Calculated properties

According to DD-PBE0 on HSE06 geometries, Rh replacing Mg in rock-salt MgO (charge 0, spin 1/2, about D4h symmetry, nucleus: Mg with 6 O at 2.09 to 2.13 Å, 2.98 Å from the atom with the most spin, mean of 8 alike) (remark: the isotropic part lacks core polarization) has an isotropic hyperfine constant a(²⁵Mg) of 0.47 MHz and a b(²⁵Mg) = (A∥ − a)/2 of -0.14 MHz.
At the HSE06 level, Co replacing Si in zinc-blende SiGe (an ordered alloy, charge 0, spin 1/2, about C3v symmetry, nucleus: Si with 4 Ge at 2.40 to 2.41 Å, 3.89 Å from the atom with the most spin, mean of 6 alike) (remark: may be spin-contaminated) shows a local spin population from Voronoi analysis of -0.026 electrons, a p-orbital spin population in the atom's PAW sphere of -0.011 electrons and a Nd↑ − Nd↓ in the atom's PAW sphere of -0.002 electrons.
At the r2SCAN+rVV10 level, CF2/GaN(0001), H on 3/4 of the outermost Ga atoms (coverage 0.95 per nm², intact) (remark: not checked against measurements; the slab has an unscreened polarization field; at best metastable, as a reacted form is lower in r2SCAN+rVV10) shows an electronic adsorption energy ΔE_ads, exothermic negative of -1.30 eV.
According to RPBE//r2SCAN+rVV10, the removal of one surface atom as CuF2(g) on initially bare Cu(100), after adsorbing 3.9 F per nm² (1.01 nm² cell) (remark: not checked against measurements; an upper bound) has a lowest removal energy found among the sites, with any ligands supplied by the surface of 2.60 eV.
According to rev-vdW-DF2, SiClF3 adsorbed on Co/Si-terminated CoSi2(110) (remark: this method missed its lab check) has an adsorbate binding energy (negative = attractive) of -0.29 eV and an energy of formation from HF(g), SiH4(g), HCl(g) and H2(g) of -4.93 eV.
According to r2SCAN ΔSCF, an O atom (neighbours Ga at 1.83 Å (which has 5 O), Zn at 1.92 Å (4 O), Zn at 1.93 Å (3 O); 2.93 Å from the defect) at an O vacancy (charge 0; the missing O was bonded to 1 Ga and 3 Zn; nearest metals Zn at 1.4 Å, Zn at 1.8 Å, Zn at 1.8 Å, Ga at 3.2 Å and Zn at 3.2 Å) in a-Ga-Zn-O (cation ratio Ga:Zn = 1:2) (remark: not checked against measurements; a learned potential made the glass; includes a lasting rearrangement of the glass) has an O 1s core-level binding energy shift relative to the O average in the defect-free film of 0.02 eV.
At the r2SCAN+rVV10 level, the Al(001)/P4mm-PbZr0.5Ti0.5O3(001)/Al(001) junction in short circuit (16 cation planes thick, ending in (Zr,Ti)O2 below and PbO above, ordered alloy, fcc Al strained to fit the film, abrupt single-domain model, polarized toward the top interface, planes counted from the interface that the polarization points away from) (remark: not checked against measurements; an electrode reconstructed) shows an average Bader charge of the cations in cation plane 7 of 2.45 e, an average Bader charge of the cations in cation plane 8 of 1.39 e, an average Bader charge of the cations in cation plane 9 of 2.45 e, an average Bader charge of the cations in cation plane 10 of 1.39 e, an average Bader charge of the cations in cation plane 11 of 2.45 e and an average Bader charge of the cations in cation plane 12 of 1.39 e.
According to ωB97M-V/SMD//B3LYP-D4, the aqueous cleavage of the Si-Si bond of Si(OSiH3)2(SiH3)-SiH3 (a cluster model of silicon under its native oxide) by F⁻ (3 further explicit waters, etchant at 1 mol/L, associative path) (remark: this method missed its lab check; in ωB97M-V/SMD it lies below a neighboring minimum, so is no barrier from that side) has a Gibbs free energy change at 25 °C from the separated reactants to transition state 4 (H-transfer step) of 48.7 kJ/mol.
According to RPBE//rev-vdW-DF2, the surface reaction RuF5* + AlH3* ⟶ AlH3F* + RuF4* on the Al/Ru-terminated RuAl(110) slab (remark: a lower minimum lies just before the saddle; the top lies below the separated reactants or products) has an activation barrier with respect to the separately adsorbed reactants of -0.11 eV.
At the TASK on r2SCAN+rVV10 geometries level, a shorted capacitor of polar (Pca21) ZrO2 (001) between Ti-ended TiN(111) electrodes (8 cation planes thick, rock-salt TiN strained to fit the film, abrupt single-domain model, polarization counted from cubic fluorite, with 1 O added for each outermost cation at its top interface, at the bottom electrode) (remark: the same calculation in r2SCAN+rVV10 missed its lab check; includes any change in the interface's bonding) shows an electron barrier change ΔΦn upon polarization switching (away from the electrode minus toward it) of 0.52 eV.
At the r2SCAN-D4/SMD//B3LYP-D4 level, the aqueous cleavage of the W-O bond of WO2(OH)-OWO2OH (a cluster model of WO3) by F⁻ (no further explicit waters, etchant at 1 mol/L, a path on which the metal first binds the new group) (remark: this method missed its lab check; the metal has fewer neighbors than in many solids, so may react far more easily than its film; the metal may hold too few waters; with so few waters the barrier may be far off; ωB97M-V's barriers on metals are below measured ones; forms with a further bridge, which can be much lower, were left out) shows a Δ‡G at 25 °C (greatest increase from the reactants or any preceding local minimum) of 22.9 kJ/mol and a common logarithm of the transition-state theory (TST) rate per bond per second in 1 molar etchant at 25 °C of 8.8.
At the r2SCAN+rVV10 with HSE06 band edges level, Bi replacing Cd in magnesium cadmium telluride (Mg3CdTe4) (No. 215) (an ordered alloy) shows a ZPL (h⁺ capture at q = 0) of 1.84 eV, a Franck–Condon relaxation energy on hole trapping by the 0 charge state of 0.78 eV, an average phonon energy for hole capture in charge state 0 of 13 meV, a Huang–Rhys factor (lower bound) for hole capture in the 0 charge state of 59.8, a classical barrier height Eb for nonradiative h⁺ capture at q = 0 of 0.37 eV and an emission FWHM at 300 K for hole capture in charge state 0 of 0.48 eV.
At the TASK on r2SCAN geometries level, Se-doped Ge (Fd-3m, 6.8×10²⁰ cm⁻³, 1.56 at.% substitutional Se) (periodic array of neutral dopants, at the undoped r2SCAN lattice, no spin-orbit coupling, conduction band edge taken at L) (remark: not checked against measurements; its carriers are neither clearly free nor bound) shows an Ec(Γ) − E_CBM in the undoped host of -0.077 eV, a doping-induced change in the conduction valley offset EΓ − Ec of -0.016 eV, a Δ-valley energy at 0.81 Γ–X relative to the CBM (undoped) of 0.439 eV and a doping-induced change in the Δ-valley energy (k = 0.81 ΓX) relative to the conduction band edge of 0.154 eV.
At the r2SCAN level, an extra B atom in amorphous Ti37Al27C36 (in one cell, at the highest saddle of the easiest endless path, with nearby atoms Al 2.01, Al 2.03, Al 2.20, Al 2.29, Ti 2.29 Å away, without zero-point energy) (remark: not checked against measurements; a most stable site has a host atom moved to another place, and a lower one may have been missed; for H in metallic glasses such barriers are mostly above the measured ones; a learned potential made the glass) shows an activation energy for diffusion Qd of 2.73 eV.
According to RPBE on r2SCAN geometries, Ga substituting for W in amorphous W4N (mean over sites) (remark: not checked against measurements; a learned potential made the glass; sites were chosen for an easy hop of the host's atom) has a binding energy to a neighboring W vacancy (positive = attractive) of 0.27 eV.
According to rev-vdW-DF2//r2SCAN+rVV10, the reaction N-H* + TiF4 → N-TiF3* + HF (first ligand exchange) on TiN(111), with a full layer of NH in the places of the next N (0.93 nm² cell) (remark: r2SCAN+rVV10 missed its lab check on barriers; a higher saddle may lie on the way; the saddle covers only a later part of the step; the saddle covers only part of the step) has a backward barrier from the adsorbed products of 0.09 eV.
According to harmonic transition-state theory on RPBE//rev-vdW-DF2, CH3OH* → CH2OH* + H* on Ru(0001) precovered with 5.9 CO/nm² (1.02 nm² cell) has a base-10 logarithm of the forward reaction rate constant in s⁻¹ at 200 °C of 2.8, a base-10 logarithm of the forward reaction rate constant in s⁻¹ at 300 °C of 4.4, a base-10 logarithm of the forward reaction rate constant in s⁻¹ at 400 °C of 5.6 and a log10 kb (s⁻¹ per site, unit coverages) at 300 °C of 6.9.
According to rev-vdW-DF2, SiH3SiHSiH3 on Si-terminated tetragonal WSi2(112) with 8.0 preadsorbed Cl atoms per nm² (1.24 nm² cell) (remark: the surface itself rearranges; the layer rearranges into a higher form than its reference, and a lower one may exist; the layer has a lower arrangement that the search missed; may include a further rebuilding of the surface) has a Bader net charge Q_ads of 0.19 e, a work function change upon adsorption, ΔΦ of -0.32 eV and a wavenumber of the stiffest harmonic adsorbate mode of 2208 1/cm.
At the optB86b-vdW on r2SCAN geometries level, Fe migration by the vacancy mechanism in RuTi (Pm-3m) (on Ti's site, paired with a vacancy of Ti) (remark: not checked against measurements) shows a vacancy–solute binding energy, positive for attraction of -0.18 eV.
At the r2SCAN molecular dynamics level, the recoil ejection of SiH3 from the surface of H-saturated Si(110) (one H per surface Si) after addition of 9.6 H/nm² (kick along the outward normal to the group SiH3 as a whole, which has 1 Si-Si bond to the surface and whose Si lies 2.44 Å below the highest atom, 1.25 nm² cell at 0 K, one trajectory after a recoil of 8.292 eV) shows a kinetic energy of the SiH3 centre-of-mass motion normal to the surface after 118.01 fs of 2.14 eV and a kinetic energy of the SiH3 centre-of-mass motion normal to the surface after 131.8 fs of 1.90 eV.
At the r2SCAN+rVV10 on r2SCAN geometries level, the recoil ejection of H from the surface of Ge(111) surface with every top-layer atom capped by a single H (kick along the outward normal to the H atom, which has 1 H-Ge bond to the surface and is outermost, 1.25 nm² cell at 0 K) (remark: the same calculation in r2SCAN missed its lab check on differences between elements' cohesive energies) shows an E_removal (neutral H to infinite separation, unrelaxed) of 3.17 eV.
According to r2SCAN, C on Si's site with added F near the interface of SiO2 on the polar faces of 4H-SiC (5.8 Å into the 4H-SiC from interface 1, the Si face, (0001), of 4H-SiC against SiO2) (remark: one site in one model; not checked against measurements) has a passivation energy E_pass vs. F2 molecules at EF = Ev + Eg/2 of 4H-SiC (exothermic if negative) of 1.03 eV and an energy of passivation by HF with release of 1/2 H2 (exothermic if negative), Fermi level at mid-gap of 4H-SiC of 3.85 eV.
At the harmonic transition-state theory on rev-vdW-DF2 level, the reaction TiCp2* → Ti(Cp)* + (Cp)* on Si/Ti-terminated Ti5Si3(0001) (remark: this method missed its lab check on barriers; the program warned about an electronic state) shows a base-10 logarithm of the forward reaction rate constant in s⁻¹ at 200 °C of 5.3, a base-10 logarithm of the forward reaction rate constant in s⁻¹ at 300 °C of 6.7, a base-10 logarithm of the forward reaction rate constant in s⁻¹ at 400 °C of 7.7 and a log10 kb (s⁻¹ per site, unit coverages) at 300 °C of 5.6.
According to RPBE on r2SCAN geometries, a single interstitial K atom in a-Ti35Al15N50 (relaxed from the largest voids, mean over sites) (remark: not checked against measurements; a learned potential made the glass) has a solution energy relative to bulk K of 2.49 eV.
According to rev-vdW-DF2 on r2SCAN+rVV10 geometries, the reaction Al-O + H2 → Al-H + H-O of one molecule with one Al-O bond in amorphous phase of Al2SiO5 (at one 1.92 Å bond picked for a low transition state, with the attacked Al bonded to 5 O, and the leaving O to 3 Al at angles of 124° and 127° to the bond) (remark: not checked against measurements; a learned potential made the glass; the search is unsure in glasses with a metal) has an energy of the pre-reaction complex relative to the gas-phase molecule and the bare glass of -0.17 eV.
According to ωB97M-V/SMD//B3LYP-D4, the second intermediate in the aqueous cleavage of the Si-C bond of SiF3-CH2F (a cluster model of a low-k film, as made or after a plasma) by acid hydrolysis with H3O⁺ (3 further explicit waters, etchant at 1 mol/L, associative path; at this point: adduct) has a Wiberg bond index of the Si–C bond to the leaving group of 0.74, an IAO charge on the central Si atom of 1.92 e, an intrinsic atomic orbital (IAO) charge of the departing carbon of -0.39 e and a new-bond Si–O Wiberg index of 0.65.
At the HSE06 on r2SCAN geometries level, an O atom (bonded to 3 Ga; 2.84 Å from the defect) at an O vacancy holding one H (charge +1; as H on metal; the missing O was bonded to 3 Ga; nearest metals Ga at 1.8 Å, Ga at 2.2 Å, Ga at 2.3 Å, Ga at 3.1 Å and Ga at 3.6 Å) in Ga2O3 (amorphous) (remark: such values missed their lab check; a learned potential made the glass) shows a ¹⁷O quadrupolar coupling constant C_Q of 6.63 MHz.
According to HSE06 (partly with r2SCAN force constants) + T-matrix and Boltzmann transport, Mn replacing Hf in monoclinic HfO2 (No. 14) (charge -2, 5 unpaired electrons, no free-carrier scattering, 1e20 defects/cm³, averaged over directions) (remark: the same calculation in r2SCAN missed its lab check on dopants that give free carriers; leaves out scattering by the defect's spin or reorientation; the host's anharmonic force constants fit less well than usual) has a lattice thermal conductivity at 300 K with defect scattering from the mass difference only of 12.4 W m⁻¹ K⁻¹.
According to r2SCAN, cubic diamond (Fd-3m) with 1.56% substitution of C by Sn (dopant density 2.8×10²¹ cm⁻³) (periodic array of neutral dopants, at the undoped r2SCAN lattice) (remark: not checked against measurements) has a calculated strain-only band gap change ΔEg on doping of -0.111 eV.
At the harmonic transition-state theory on rev-vdW-DF2 level, the reaction Al(dmap)(CH3)* → Al(dmap)* + CH3* on Al/Cu-terminated η2-CuAl(001) (axes b < c < a) (dmap: 1-dimethylamino-2-propoxide) (remark: this method missed its lab check on barriers; the barrier may be too low, as DFT didn't follow the whole path) shows a base-10 logarithm of the forward reaction rate constant in s⁻¹ at 200 °C of 4.2, a base-10 logarithm of the forward reaction rate constant in s⁻¹ at 300 °C of 5.8, a base-10 logarithm of the forward reaction rate constant in s⁻¹ at 400 °C of 6.8 and a log10 kb (s⁻¹ per site, unit coverages) at 300 °C of 4.7.
According to r2SCAN, polar orthorhombic (Pca21) HfO2 with Y on 3.12% of the cation sites and P on 3.12% of the cation sites (stress-free, one quasi-random Hf30YPO64 cell, uniform polarization reversal with the polar and spacer layers swapping roles) (remark: not checked against measurements; another path to the same state is lower) has a transition-state energy for polarization switching, relative to the initial polar state of 62.0 meV per formula unit.
At the r2SCAN+rVV10 level, the etch step (*N)2SiF2 + HF(g) + H2O(g) → (*N)SiF3 + *NH + H2O(g) (HF breaking the Si-N back bond, with H2O as the proton's relay; once the site has reacted with 1 HF) on (10-10) surface of β-Si3N4 terminated by NH2 (4.5 nm⁻²) and NH (4.5 nm⁻²) (1.32 nm² cell) shows a zero-point contribution to the activation barrier measured from the adsorbed reactant of -0.02 eV, a ΔE_ZPE of the transition state vs. separated reactants of 0.16 eV, a zero-point vibrational energy (ZPVE) correction to the coadsorption energy of the two unreacted molecules of 0.18 eV and a ZPE(separated products) − ZPE(separated reactants) of 0.12 eV.